Crystal; Space group; System; Theory; Remark; Result; expt.
L12 PdAu₃; Pm3̄m; -; DFT-PBEsol; -; "total EPC strength λ 0.114; mean free path of electrons at room temperature 40.76 nm"; -
Cd₅Mg; P6̄2m; -; RPBE; doubtful: it relaxed to a cell whose proportions differ from the given one's by over 8%; theoretical band gap 0.00 eV; -
rock-salt rubidium iodide; Fm3̄m; -; DFT-PBEsol; -; average electron effective mass 0.33 m0; electron mass 0.72 m_e (polaron mass, low temperature, cyclotron resonance)
Li2CuSb; F-43m; +1% uniaxial strain along [111]; GW (G₀W₀@PBE); -; theoretical band gap 0.68 eV; -